{"formula": "YNbV5Sn6", "sg": "Cmm2", "xc": "DFT (PBEsol)", "remark": "doubtful: it includes the strain energy of another functional's geometry", "energy of mixing from YNb6Sn6 and YV6Sn6 in the P6/mmm structure [meV/atom]": 9.716}